HSE12 run on tetragonal Ca3Pd2Au (P4/mmm, #123), (110) facet, 4.9 Å film (remark: doubtful: it includes the strain energy of another functional's geometry) finished: surface energy = 0.6 J/m2
HSEsol run on rhombohedral La3Y3ScSe8 (R-3m, #166), neutral missing yttrium atom (v_{Y}), 30-atom cell finished: density of states within about 0.4 eV of the Fermi level = 0.321 states/eV per atom
DFT (r2SCAN) run on ScHf4N5 (R-3m), neutral N vacancy (site 2 of 3), 30-atom cell finished: mean outward shift of the defect site's first shell of neighbours = 0.039 Å, largest shift of a host atom = 0.058 Å
BEEF-vdW run on orthorhombic AgCu5 (Cmmm, #65), (010) facet, 21.9 Å film (remark: doubtful) finished: density of states within about 0.2 eV of the Fermi level = 0.254 states/eV per atom